Computed values

PdNi7Ge2Si6 (No. 6); DFT-HSE06; density of states within about 0.4 eV of the Fermi level 0.223 states/eV per atom
MgCd2S3 (Cm), neutral S vacancy (site 2 of 6), 36-atom cell; DFT-HSE06; calculated widest gap near the Fermi level 2.663 eV; calculated gap between filled and empty levels 2.663 eV
Mg2ScSn3 (No. 65), (100) surface plane, 4.5 Å film; DFT-PBEsol (remark: doubtful); density of states within about 0.2 eV of the Fermi level 0.796 states/eV per atom
Hf8B3C5 (I4/mmm); MACE-MPA-0 (machine-learned potential); shear modulus (Hill average) 144.0 GPa; Young's modulus (Hill average) 356.4 GPa; highest zone-centre vibration of the computed cell 596.7 cm⁻¹; energy of mixing from HfC and HfB in the Fm-3m structure 47.36 meV/atom; Poisson's ratio (Hill average) 0.237; longitudinal speed of sound in a polycrystal 5.926 km/s
TiVO4 (No. 109), F-on-O substitution (next to 1 Ti and 2 V), 1 in 24; DFT-r2SCAN; density of states within about 0.4 eV of the Fermi level 0.206 states/eV per atom; spin polarisation near the Fermi level 99.20 %; net spin moment of the cell 7 μB; largest spin moment on one atom 1.167 μB
CuRhF6 (No. 148); DFT-r2SCAN; lattice constant a 4.846 Å; lattice constant c 13.50 Å
BaPbSrCaTe4 (No. 10); DFT-HSE06 (remark: doubtful); electron effective mass 0.26 electron masses
Pb4S3Se (No. 2), neutral Pb monovacancy (next to 4 S and 2 Se), 32-atom cell; DFT-HSE06; calculated widest gap near the Fermi level 1.041 eV; calculated gap between filled and empty levels 0.000 eV
SrCa4O5 (No. 12); DFT-PBEsol; formation energy -2.98 eV per atom
LaAg2Sn2 (I4/mmm); DFT-r2SCAN; density of states within about 0.2 eV of the Fermi level 0.253 states/eV per atom
YRuAl11 (No. 12), Lu-on-Y substitution, 1 in 4; r²SCAN+SOC (remark: doubtful: it includes the strain energy of another functional's geometry); substitution energy 0.42 eV
Bi2Al4O9 (Pbam), H substituting for O (site 3 of 4), 1 in 18; MACE-MPA-0 (machine-learned potential); substitution energy 5.03 eV
Al2Si2P3Br3 (No. 157), two-dimensional structure, 1 layer; mTASK (remark: doubtful); electron affinity 2.56 eV
Ta4AlSi (No. 97), (100) surface plane, 6.2 Å film; r²SCAN+SOC; work function 3.86 eV
BaIrGaO6 (No. 149); DFT-r2SCAN; lattice constant a 5.206 Å; lattice constant c 5.630 Å; density 6.223 g/cm³; mean distance to the nearest neighbour 1.993 Å; shortest distance between two atoms 1.894 Å
CaZn3Ga (No. 107); DFT-r2SCAN; lattice constant a 4.176 Å; lattice constant c 10.69 Å
AlNbO4 (No. 13), (001) surface plane, 4.9 Å film; DFT (LDA) (remark: doubtful: it includes the strain energy of another functional's geometry); surface energy 1.54 J/m²
In8GaBi2 (Immm), (010) surface, 8.0 Å film; vdW-DF3-opt1 (remark: doubtful); density of states within about 0.2 eV of the Fermi level 0.432 states/eV per atom
La4InTe3 (No. 139), (100) surface plane, 6.4 Å film; HSE12 (remark: doubtful: it includes the strain energy of another functional's geometry); surface energy 0.51 J/m²
CaIrIn4 (No. 51), (001) surface plane, 7.4 Å film; DFT (LDA); density of states within about 0.2 eV of the Fermi level 0.889 states/eV per atom
V15Pt (No. 221), neutral Pt antisite on the vanadium site (site 1 of 4), 32-atom cell, V-rich; DFT-HSE06 (remark: doubtful: it includes the strain energy of another functional's geometry); formation energy 0.54 eV
UAu2Al2 (Cmme), neutral Al-on-U antisite, 30-atom cell; MS1 (remark: not the ground state); density of states within about 0.4 eV of the Fermi level 0.800 states/eV per atom; spin polarisation near the Fermi level 42.72 %; net spin moment of the cell 13.97 μB; largest spin moment on one atom 2.562 μB
NdTe3 (No. 63); HISS; magnetic moment 0.75 μB per atom
K2CdCl4 (C2/m), (100) surface, 17.2 Å film; DFT-r2SCAN; ionization energy 6.41 eV
Zr4CN3 (No. 2), neutral Zr monovacancy (site 5 of 5), 32-atom cell, from the pure elements; DFT-PBEsol; formation energy 3.75 eV
Ti2VMoC4 (No. 160), (11-20) surface plane, 7.5 Å film; DFT-HSE06 (remark: doubtful: it includes the strain energy of another functional's geometry); surface energy 3.24 J/m²
Sr3IrC3P2N (No. 6); DFT-PBEsol; shear modulus (Hill average) 17.40 GPa; Young's modulus (Hill average) 44.25 GPa; Poisson's ratio (Hill average) 0.272; longitudinal speed of sound in a polycrystal 3.478 km/s; transverse speed of sound in a polycrystal 1.947 km/s; elastic Debye temperature 235.7 K
TaMoSi (No. 46), (010) surface plane, 9.0 Å film; DFT-PBEsol; work function 4.06 eV
BaPt4In (F-43m); PBEsol+SOC (remark: doubtful); density of states within about 0.4 eV of the Fermi level 0.439 states/eV per atom
Ta2Pt4Ni3, (001) film, about 8 Å thick (on the ordered crystal's own axes), with Ru for the outermost Ni; v2-sregTM; calculated band gap 0.00 eV
KScRu2O6 (Imm2); SevenNet-l3i5 (machine-learned potential); formation energy -1.58 eV per atom
Mg8Bi (I4/mmm), neutral Mg vacancy (next to 2 Bi and 10 Mg), 72-atom cell, Mg-rich; DFT-r2SCAN; formation energy 0.55 eV